DFT results

compound  case  theory  atomic p spin population ρp (PAW sphere) [electrons]
baddeleyite-type HfO2  Os substituting for Hf (Os_Hf), charge +2, spin 1, about C1 symmetry, nucleus: O with 1 Os at 1.88 Å and 2 Hf at 2.22 to 2.26 Å, 1.88 Å from the atom with the most spin  DFT-HSE06  0.107